compound	case	method	remark	result
transition state of the gas-phase reaction Ru(EtCp)(dmpd) + Si(OH)4 → Ru(OSi(OH)3)(dmpd) + EtCpH	singlet path; second reactant: a molecular model of a silanol, in a model with no Si-H; surface modeled: silica; EtCpH: 1-ethylcyclopentadiene, dmpd: 2,4-dimethylpentadienyl	ωB97X-D3(BJ)	-	magnitude of ν_imag 1207 cm-1; Hirshfeld group charge Q of the atoms originating from the first reactant 0.17 e
gas-phase protonolysis TS for ScCl3 + HCOOH → Sc(HCOO)Cl2 + HCl	on the S = 0 spin surface	ωB97X-D3(BJ)	-	magnitude of ν_imag 213 cm-1; Hirshfeld group charge Q of the atoms originating from the first reactant 0.05 e
the transition state of the gas-phase protolysis WF6 + CH3OH → W(CH3O)F5 + HF	singlet path	ωB97X-D3(BJ)	-	magnitude of ν_imag 322 cm-1; Hirshfeld group charge Q of the atoms originating from the first reactant -0.11 e
transition state of the gas-phase abstraction Ru(EtCp)2 + OH → Ru(cyclo[C(CH2CH2)CHCHCHCH])(EtCp) + H2O	along the doublet reaction coordinate	ωB97X-D3(BJ)	-	magnitude of ν_imag 964 cm-1; length of the additional C-O bond between the two reactants 2.52 Å; MBO of the extra C–O bond between the two reactants 0.12; Hirshfeld group charge Q of the atoms originating from the first reactant 0.14 e; net spin population on the first reactant fragment 0.39
transition state of the gas-phase protolysis Ir(EtCp)(cod) + CH3OH → Ir(CH3O)(cod) + EtCpH	singlet path; EtCpH: 1-ethylcyclopentadiene, cod: 1,5-cyclooctadiene	ωB97X-D3(BJ)	-	magnitude of ν_imag 800 cm-1; Hirshfeld group charge Q of the atoms originating from the first reactant 0.05 e
activated complex in the gas-phase reaction between MoO2Br2 and Si(NH2)(OSiH3)3 yielding MoO2(NH2)Br and SiBr(OSiH3)3	singlet path; second reactant: a molecular model of an amino group on oxide; surface modeled: silicon oxynitride	ωB97X-D3(BJ)	another of the model's groups binds in the highest saddle, which may lie too low	magnitude of ν_imag 57 cm-1; length of the additional Mo-O bond between the two reactants 2.36 Å; MBO of the extra Mo–O bond between the two reactants 0.21; Hirshfeld group charge Q of the atoms originating from the first reactant -0.01 e
gas-phase protonolysis TS for InCl3 + HCOOH → In(HCOO)Cl2 + HCl	on the S = 0 spin surface	ωB97X-D3(BJ)	-	magnitude of ν_imag 124 cm-1; Hirshfeld group charge Q of the atoms originating from the first reactant 0.13 e
transition state for gas-phase abstraction from MoO2Cl2 by atomic hydrogen to give MoO2Cl and HCl	along the doublet reaction coordinate	ωB97X-D3(BJ)	-	magnitude of ν_imag 348 cm-1; length of the additional Mo-H bond between the two reactants 2.10 Å; MBO of the extra Mo–H bond between the two reactants 0.32; Hirshfeld group charge Q of the atoms originating from the first reactant -0.08 e; net spin population on the first reactant fragment 0.42
first-order saddle point on the gas-phase addition pathway from MoOCl4 + NH3 to Mo(NH2)(OH)Cl4	on the S = 0 spin surface	ωB97X-D3(BJ)	-	magnitude of ν_imag 1010 cm-1; Hirshfeld group charge Q of the atoms originating from the first reactant -0.08 e
first-order saddle point on the gas-phase ligand-exchange pathway from WCl5 + SiH2I2 to WCl4I + SiH2ClI	along the doublet reaction coordinate	ωB97X-D3(BJ)	-	magnitude of ν_imag 105 cm-1; Hirshfeld group charge Q of the atoms originating from the first reactant -0.02 e; net spin population on the first reactant fragment 0.96
activated complex in the gas-phase reaction between NH3 and SiF(OSiH3)3 yielding HF and Si(NH2)(OSiH3)3	singlet path; second reactant: a molecular model of a fluoride; surface modeled: silica	ωB97X-D3(BJ)	-	magnitude of ν_imag 220 cm-1; Hirshfeld group charge Q of the atoms originating from the first reactant 0.35 e
transition state of the gas-phase ligand exchange SiH3N(CH3)2 + SiH3N(CH3)2 → SiH2(N(CH3)2)2 + SiH4	on the S = 0 spin surface	ωB97X-D3(BJ)	-	magnitude of ν_imag 330 cm-1; length of the additional Si–Si bond between the two reactants 2.83 Å; Mayer bond order of the additional Si–Si bond between the two reactants 0.14; Hirshfeld group charge Q of the atoms originating from the first reactant -0.04 e
first-order saddle point on the gas-phase ligand-exchange pathway from Co(CH2CHCH2)(CO)3 + Al(CH3)2Cl to CoCl(CO)3 + Al(CH2CHCH2)(CH3)2	2-step reaction in the singlet state, step 1	ωB97X-D3(BJ)	-	magnitude of ν_imag 42 cm-1; Hirshfeld group charge Q of the atoms originating from the first reactant 0.20 e
gas-phase protonolysis TS for SiCl(CH3)3 + N2H4 → Si(CH3)3(NHNH2) + HCl	on the S = 0 spin surface	ωB97X-D3(BJ)	-	magnitude of ν_imag 93 cm-1; Hirshfeld group charge Q of the atoms originating from the first reactant -0.29 e
first-order saddle point on the gas-phase ligand-exchange pathway from WO2Cl2 + AlH3 to WH(O)2Cl + AlH2Cl	2-step reaction in the singlet state, step 2	ωB97X-D3(BJ)	-	magnitude of ν_imag 116 cm-1; length of the additional W-Al bond between the two reactants 2.90 Å; MBO of the extra W–Al bond between the two reactants 0.25; Hirshfeld group charge Q of the atoms originating from the first reactant -0.08 e
transition state of the gas-phase protolysis Pt(CH3)2(cod) + HCl → Pt(CH3)(cod)Cl + CH4	singlet path; cod: 1,5-cyclooctadiene	ωB97X-D3(BJ)	-	magnitude of ν_imag 1079 cm-1; Hirshfeld group charge Q of the atoms originating from the first reactant 0.36 e
transition state of the gas-phase oxidative addition RhCp + CH3CH2I → Rh(C2H5)CpI	along the triplet reaction path	ωB97X-D3(BJ)	-	magnitude of ν_imag 237 cm-1; length of the additional Rh-H bond between the two reactants 1.94 Å; MBO of the extra Rh–H bond between the two reactants 0.14; Hirshfeld group charge Q of the atoms originating from the first reactant -0.05 e; net spin population on the first reactant fragment 1.65
transition state of the gas-phase oxygen transfer Ir(C2H4)Cp + N2O → IrO(C2H4)Cp + N2	on the S = 0 spin surface	ωB97X-D3(BJ)	spin-contaminated	magnitude of ν_imag 1525 cm-1; length of the additional Ir-N bond between the two reactants 3.55 Å; MBO of the extra Ir–N bond between the two reactants 0.14; Hirshfeld group charge Q of the atoms originating from the first reactant 0.10 e; magnitude of the net spin population on the first reactant's atoms 0.40
transition state of the gas-phase reaction Si(CH3)3(NHSi(CH3)3) + Si(OH)(CH3)(OSiH3)2 → Si(CH3)(OSiH3)2(OSi(CH3)3) + Si(CH3)3(NH2)	singlet path; second reactant: a molecular model of a silanol beside a methyl; surface modeled: a low-k organosilicate	ωB97X-D3(BJ)	-	magnitude of ν_imag 166 cm-1; Hirshfeld group charge Q of the atoms originating from the first reactant 0.35 e
transition state of the gas-phase ligand exchange Ni(CH2CHCH2)Cp + SiH3N(CH3)2 → Ni(N(CH3)2)Cp + SiH3CH2CHCH2	on the S = 0 spin surface	ωB97X-D3(BJ)	spin-contaminated	magnitude of ν_imag 114 cm-1; Hirshfeld group charge Q of the atoms originating from the first reactant 0.14 e; magnitude of the net spin population on the first reactant's atoms 0.13
the transition state of the gas-phase protolysis WOCl4 + HI → WOCl3I + HCl	singlet path	ωB97X-D3(BJ)	-	magnitude of ν_imag 445 cm-1; Hirshfeld group charge Q of the atoms originating from the first reactant 0.07 e
transition structure for the gas-phase addition of HN(CH3)2 to the OSiH2OSiH2OSiH2OSiH2 ring to form CH3N(CH3)SiH2OSiH2OSiH2OSiH2OH	singlet path; second reactant: a molecular model of a siloxane ring of four Si; surface modeled: silica	ωB97X-D3(BJ)	-	magnitude of ν_imag 144 cm-1; Hirshfeld group charge Q of the atoms originating from the first reactant 0.37 e
gas-phase protonolysis TS for Al(CH3)2Cl + CH3OH → Al(CH3O)(CH3)Cl + CH4	on the S = 0 spin surface	ωB97X-D3(BJ)	-	magnitude of ν_imag 1323 cm-1; length of the additional Al-H bond between the two reactants 1.79 Å; MBO of the extra Al–H bond between the two reactants 0.15; Hirshfeld group charge Q of the atoms originating from the first reactant -0.03 e
transition state of the gas-phase oxygen transfer MoCp2 + N2O → MoOCp2 + N2	along the triplet reaction path	ωB97X-D3(BJ)	-	magnitude of ν_imag 536 cm-1; Hirshfeld group charge Q of the atoms originating from the first reactant 0.40 e; net spin population on the first reactant fragment 1.02